First-principles data

Formula; Case; Functional; Remark; Thermodynamic charge transition level ε(0/-1) referenced to the Si₀.₇₅Ge₀.₂₅ valence band maximum [eV]
Si dangling bond (backed by three Si) with B in place of the Si near the interface of SiO2 on Si0.75Ge0.25(001) strained to Si; in the Si₀.₇₅Ge₀.₂₅, 0.8 Å away from interface 2; HISS; "one site in one model; the same calculation in HSE06 missed its lab check"; 0.85